Calculated properties

Task: estimate the RPA@r²SCAN result for NbC in F-43m.
Answer: formation energy 0.02 eV/atom
In experiments on NbC (Fm-3m), the formation enthalpy is -33.2 kcal/mol, or -0.72 eV/atom (298 K).

Q: What does DFT (r2SCAN) give for CaAlBSnO6 in R3 (remark: doubtful: it includes the strain energy of another functional's geometry)?
A: The formation energy is -2.61 eV/atom.

Q: What does DFT (r2SCAN) give for Al7As3P4 in R3m?
A: The formation energy is -0.69 eV/atom.

Task: estimate the DFT (LDA) result for SnTiH₆ in Fm3̄m.
Answer: formation energy 0.23 eV/atom